Calculated properties

compound, symmetry, system, method, remark, result, experiment
Pb4SSe2Te, Cmme, -, MN12-SX, -, onset of strong absorption (10 per μm) 2.019 eV; reflectance at 589 nm 47.42 %; refractive index at 589 nm 5.345; refractive index at 193 nm 0.691; extinction coefficient at 193 nm 1.688, -
Cd4S2SeTe, "P-4m2, tetragonal", -, PBEsol, -, lowest optical phonon at the zone centre (negative if imaginary) 32.32 cm⁻¹, -
CdInAsTe, "R3m, rhombohedral", -, SG4, -, shear modulus (Hill average) 18.32 GPa; Young's modulus (Hill average) 48.70 GPa; elastic constant C11 75.16 GPa; elastic constant C12 33.83 GPa; elastic constant C13 31.04 GPa; elastic constant C33 84.92 GPa, -
InGa4P2As3, "Imm2, orthorhombic", uniaxially strained by -1% along [010], HSE06, -, volume 22.6 Å³/atom, -
Cr7Sn, Pm-3, -, r2SCAN+rVV10, -, volume 12.5 Å³/atom, -
face-centered cubic Zr, -, -, r2SCAN, -, density of states within about 0.4 eV of the Fermi level 1.409 states/eV per atom; shear modulus (Hill average) 35.37 GPa; Young's modulus (Hill average) 93.79 GPa; elastic constant C11 148.1 GPa; elastic constant C12 44.56 GPa; elastic constant C13 76.55 GPa, "Zr (P63/mmc): shear modulus = 35.8 GPa (polycrystal), Young's modulus = 99.284 GPa (in tension)"
WMoAs2Br2, "P3m1, trigonal", -1% equibiaxial strain in (0001), r2SCAN+D3(BJ), -, mean electron mass 0.47 m_e, -
Cr2OTeBr2, "Pmmn, orthorhombic", at p = 1 GPa, HSE06, -, net moment 1.06 μB/atom, -
CoNi3Se4, "P-43m, cubic", -, r2SCAN, -, elastic Debye temperature 245.2 K, -
ZrPtAu7, Imm2, -, EAM (force field), -, volume 17.7 Å³/atom, -
Ag8In3Sb, "R3m, rhombohedral", -, PBEsol, -, computed band gap 0.00 eV, -
GaAl2B2P5, R3m, -, GW (G0W0@r2SCAN), -, computed band gap 1.59 eV, -
Sc3Ag3VSe8, "R-3m, rhombohedral", -, PBEsol, -, energy of formation -0.92 eV/atom, -
C12H4F4Cl2O2, "P-1, triclinic", -, PET-MAD-S 1.6+D3(BJ) (machine-learned potential), without LO-TO splitting, top optical phonon 3208 cm-1, -
KTaF6, "R-3m, rhombohedral", -, HSE06, -, density 3.874 g/cm³; mean distance to the nearest neighbour 2.065 Å; lattice constant a 5.614 Å; lattice constant c 15.74 Å; mean distance from the K site to its 12 nearest neighbours 3.187 Å, -
SmMgPO, "R-3m, rhombohedral", -, MACE-MPA-0 (machine-learned potential), -, lowest optical phonon at the zone centre (negative if imaginary) 89.80 cm⁻¹, -